Calculated properties

compound & symmetry & functional & result \\
\hline
Rb$_{2}$Ti(BO$_{3}$)$_{2}$ & No. 166 & r2SCAN & formation energy per atom -2.7 eV atom⁻¹ \\
intermetallic LiCa$_{2}$Pd$_{3}$ & No. 166 & r2SCAN & volume-normalized absorption cross section of a small nanosphere in water (400–700 nm) 21 μm²/μm³; volume-normalized absorption cross section of a small nanosphere in water (700–1350 nm) 8.8 μm²/μm³ \\